When α-HgI2 (space group P42/nmc) (+1.2% biaxial strain in the (001) plane) is calculated with PET-OMAD-S+D3(BJ) (machine-learned potential), the energy relative to the unstrained structure is 0.562 meV per atom and the average of the two in-plane principal stresses (tension taken as positive) is 0.192 GPa.

When LiMg intermetallic (space group P-6m2, hexagonal) ((10-10)-plane biaxial strain: +1.5%) is calculated with MEAM (force field) (remark: doubtful), the energy relative to the unstrained structure is -2.264 meV per atom and the average of the two in-plane principal stresses (tension taken as positive) is -0.784 GPa.

We ran PBE on ordered Ge2.5Si0.5N4 (space group F-43m, cubic) (+3% equibiaxial strain in (111), other strain components zero) and found that its energy relative to the unstrained structure is 30.11 meV per atom and its average of the two in-plane principal stresses (tension taken as positive) is 15.36 GPa.

We ran PET-OMat-S (machine-learned potential) on the sodium mercury oxide Na2HgO2 (space group I4/mmm, tetragonal) ((001)-plane biaxial strain: +0.8%) and found that its energy relative to the unstrained structure is 0.501 meV per atom and its average of the two in-plane principal stresses (tension taken as positive) is 0.611 GPa.

We ran PBEsol on Hg2Cd4SeTe5 (space group P3m1, trigonal) ((0001)-plane biaxial strain: +1.2%) and found that its energy relative to the unstrained structure is 2.031 meV per atom and its average of the two in-plane principal stresses (tension taken as positive) is 0.868 GPa.

When the platinum hydride PtH4 (space group I41md, tetragonal) ((001)-plane biaxial strain: -1%) is calculated with PBEsol, the energy relative to the unstrained structure is 0.459 meV per atom and the average of the two in-plane principal stresses (tension taken as positive) is -0.879 GPa.

We ran PET-OMAD-S (machine-learned potential) on ordered Al1.5Ga0.5O3 (space group Cm, monoclinic) (+4.5% equibiaxial strain in (010), other strain components zero) and found that its energy relative to the unstrained structure is 50.48 meV per atom and its average of the two in-plane principal stresses (tension taken as positive) is 16.65 GPa.

When ordered ZnGe0.5Si0.5N2 (space group Pc, monoclinic) ((010)-plane biaxial strain: -3%) is calculated with PET-MAD-S 1.6 (machine-learned potential), the energy relative to the unstrained structure is 25.90 meV per atom and the average of the two in-plane principal stresses (tension taken as positive) is -13.11 GPa.

We ran PET-OMat-S (machine-learned potential) on zinc blende Si0.5Sn0.5 (-1% [111] uniaxial strain) and found that its energy relative to the unstrained structure is 0.982 meV per atom and its stress along the uniaxial loading direction (positive for tension) is -1.086 GPa.

When SnPtS2Se2 (space group P3m1) (+3.38% shear strain between [11-20] and [0001]) is calculated with SevenNet-l3i5+D3(BJ) (machine-learned potential), the energy relative to the unstrained structure is 1.612 meV per atom and the shear stress is 0.730 GPa.

We ran PET-OMat-S (machine-learned potential) on ordered AlP0.5As0.5 (space group R3m, rhombohedral) (uniaxial strain ∥ [1-100]: -1.5%, transverse dimensions constant) and found that its energy relative to the unstrained structure is 2.244 meV per atom and its stress along the uniaxial loading direction (positive for tension) is -2.155 GPa.

We ran revPBE+D3(BJ) on Zn3SSeTe (space group Cm) (-1.6% uniaxial strain along [010]) and found that its energy relative to the unstrained structure is 1.237 meV per atom and its stress along the uniaxial loading direction (positive for tension) is -1.034 GPa.

When ordered LiTa0.5Nb0.5O3 (space group R3, rhombohedral) ((0001)-plane biaxial strain: +2.25%) is calculated with PET-OMat-S (machine-learned potential), the energy relative to the unstrained structure is 6.883 meV per atom and the average of the two in-plane principal stresses (tension taken as positive) is 4.237 GPa.

We ran PET-OMat-S (machine-learned potential) on Fe2PtNi9 intermetallic (space group Cmmm, orthorhombic) (+0.8% [100] uniaxial strain) and found that its energy relative to the unstrained structure is 0.533 meV per atom and its stress along the uniaxial loading direction (positive for tension) is 1.845 GPa.

When rock salt ScN (space group Fm-3m, cubic) (applied [110]–[001] shear of +3.38%) is calculated with r²SCAN, the energy relative to the unstrained structure is 7.294 meV per atom and the shear stress is 6.022 GPa.

We ran LDA on FeVP2S6 (space group C2, monoclinic) ((001)-plane biaxial strain: +2%) (remark: doubtful: it includes the strain energy of another functional's geometry) and found that its energy relative to the unstrained structure is 30.72 meV per atom.